Calculated properties

(001) orthorhombic intermetallic Pt3Sn2 surface (Pnma, no. 62), slab thickness = 8.8 Å by LDA => workfunction 5.01 eV
tetragonal intermetallic ScMnPt2 (I4/mmm, no. 139) by TM (remark: doubtful: it includes the strain energy of another functional's geometry) => ΔE_f -0.77 eV per atom
orthorhombic scandium vanadium oxide (ScVO3) (Pnma, no. 62) by PBEsol => max. atomic spin moment m_s 1.506 μ_B
monoclinic aluminum gallium niobium oxide (AlGaNb2O8) (Cm, no. 8) by AM05 (remark: doubtful) => conduction-band effective mass 1.37 mₑ
MgLa3Al2 (P-3m1), Zr substituting for La (next to 4 Al and 4 Mg), 1 in 18 by PBEsol => ΔE_sub 0.38 eV
monoclinic silver nickel oxide (AgNiO2) (C2/m, no. 12), (100) surface, slab thickness = 10.4 Å by r2SCAN+rVV10 => ionisation energy 5.39 eV
rhombohedral GaAl3PSb3 (R3m, no. 160) by PBEsol => ΔE_f -0.14 eV per atom
(110) tetragonal intermetallic RhCu8 surface (I4/mmm, no. 139), slab thickness = 21.5 Å by PBEsol => workfunction 4.70 eV
trigonal strontium tantalum oxide (SrTa2O6) (P-31m, no. 162), (10-11) surface, slab thickness = 10.4 Å by HSEsol+SOC (remark: doubtful: it includes the strain energy of another functional's geometry) => γ_surf 0.79 J/m²
rhombohedral cesium lithium bismuth bromide (CsLi2BiBr6) (R-3, no. 148), Ge dopant on a Bi site, 1 of 4 replaced by BEEF-vdW (remark: doubtful: it includes the strain energy of another functional's geometry) => ΔE_sub 1.52 eV
trigonal intermetallic Sc3Ru2Pt (P-3m1, no. 164), neutral Ru on the Sc site (next to 4 Pt and 4 Ru), 36-atom simulation cell by PBEsol => density of states N(E) averaged over approximately E_F ± 0.4 eV 0.473 states/eV per atom
Ni4SnSiO8 (F-43m) by TM => calculated band gap E_g 1.21 eV